DFT results

| compound | space group | theory | G-modulus [GPa] | E [GPa] | transverse contraction ratio | calculated density [g/cm3] | modulus of hydrostatic compression [GPa] | universal anisotropy index A^U | observed |
|---|---|---|---|---|---|---|---|---|---|
| Co4 Si3 Zn1 | R3, #146 | r2SCAN | 122 | 307 | 0.26 | 7.29 | 212 | 0.02 | - |
| B1 S4 Sb1 Sn1 | P2₁, #4 | r2SCAN+rVV10 | 12.7 | 31.7 | 0.25 | 3.85 | 18.9 | 4.4 | - |
| Br5 Cs1 Sr2 | Immm, #71 | r2SCAN+rVV10 | 10.9 | 28.1 | 0.29 | 4.14 | 21.6 | 0.45 | - |
| C11H12CoN2O4 | P-1 | r2SCAN+rVV10 | 8.1 | 21.0 | 0.30 | 1.83 | 14.5 | 4.3 | - |
| Au1 La1 Y1 Zn1 | F4̄3m, #216 | r2SCAN | 25.3 | 67.7 | 0.34 | 8.16 | 69.2 | 0.02 | - |
| In3 Ir1 Sr2 | P6₃/mmc, #194 | r2SCAN | 38.0 | 94.6 | 0.24 | 7.85 | 60.5 | 0.20 | - |
| Al1 Ca2 Mo1 O6 | P2₁/c, #14 | r2SCAN+U | 99.2 | 253 | 0.28 | 4.55 | 188 | 0.10 | - |
| Au6 Ba12 In1 | Im3̄, #204 | r2SCAN | 7.7 | 19.8 | 0.29 | 6.27 | 16.1 | 0.80 | - |
| Mg1 Zn1 Zr4 | P4/mmm, #123 | r2SCAN | 35.6 | 92.8 | 0.30 | 5.76 | 78.8 | 2.4 | - |
| benchrotrene | P2₁/m, #11 | r2SCAN+rVV10 | 5.9 | 15.4 | 0.30 | 1.77 | 12.4 | 2.6 | - |
| Cu1 Mg6 Pd5 | Immm, #71 | r2SCAN | 30.0 | 81.6 | 0.36 | 6.55 | 98.3 | 5.6 | - |
| Au2 Sn3 | P6₃/mmc, #194 | r2SCAN | 16.4 | 46.1 | 0.40 | 10.2 | 78.7 | 0.18 | - |
| Ti3AsTe3 | P63/m | r2SCAN+rVV10 | 36.1 | 88.0 | 0.22 | 5.73 | 52.2 | 0.44 | - |
| Ir1 La8 Rh5 | I4̄, #82 | r2SCAN | 18.0 | 49.3 | 0.37 | 8.30 | 62.5 | 0.46 | - |
| Au4 Sc2 Sn1 Zn1 | R3̄m, #166 | r2SCAN | 19.9 | 56.5 | 0.42 | 11.9 | 113 | 8.7 | - |
| Au2 Mg1 Sr2 Zn1 | Ibam, #72 | r2SCAN | 14.8 | 40.0 | 0.35 | 7.14 | 45.6 | 0.86 | - |
| Cr4 Rh1 V5 | P4/mmm, #123 | r2SCAN | 66.9 | 173 | 0.30 | 7.31 | 141 | 0.87 | - |
| Sc4CoRh3 | Pmmm | r2SCAN | 62.2 | 162 | 0.30 | 6.95 | 135 | 0.02 | - |
| Al4 Ca2 Ga3 Mg1 | P4̄m2, #115 | r2SCAN | 37.4 | 92.7 | 0.24 | 3.39 | 58.4 | 0.28 | - |
| Mg1 Pt2 Sr1 Ti1 | I4̄m2, #119 | r2SCAN | 29.2 | 79.4 | 0.36 | 8.64 | 93.2 | 0.19 | - |
| Hf2Pd3Ag | P4mm | r2SCAN | 62.9 | 167 | 0.33 | 12.6 | 162 | 0.89 | - |
| AgPdIO6 | P-31c | r2SCAN | 32.2 | 86.4 | 0.34 | 6.20 | 72.9 | 2.6 | - |
| CsCl-type DyAl | - | r2SCAN | 38.6 | 97.5 | 0.26 | 6.84 | 68.5 | 4.1 | DyAl (rhombic, Pbcm): density 6.783 g/cm³ (X-ray density) |
| YScAl3Si2 | Cm | r2SCAN | 72.6 | 174 | 0.20 | 3.57 | 96.0 | 0.15 | - |
| As1 La1 Zr1 | P4/nmm, #129 | r2SCAN+rVV10 | 44.7 | 113 | 0.26 | 6.80 | 78.5 | 0.57 | - |
| Nb5 Ta1 | Cmmm, #65 | r2SCAN | 32.1 | 90.8 | 0.42 | 9.91 | 179 | 1.4 | - |
| Co2 Cu1 Hf2 | Immm, #71 | r2SCAN | 51.5 | 140 | 0.36 | 11.9 | 162 | 0.36 | - |
| Ba2 O28 S8 Si1 | P2₁/c, #14 | r2SCAN | 9.8 | 25.1 | 0.28 | 2.70 | 18.6 | 0.29 | - |
| Ge1 P2 Zr6 | P6̄2m, #189 | r2SCAN | 77.7 | 196 | 0.26 | 6.54 | 138 | 0.05 | - |
| NiNTe | P21/c | r2SCAN+rVV10 | 10.8 | 26.4 | 0.23 | 5.07 | 11.9 | 5.0 | - |
| Cu2NiSiO5 | C2/m | r2SCAN+U | 49.6 | 132 | 0.33 | 4.82 | 123 | 1.4 | - |
| Cd2 Sb2 Sr1 | P3̄m1, #164 | r2SCAN+rVV10 | 21.3 | 55.0 | 0.29 | 6.11 | 44.2 | 0.53 | - |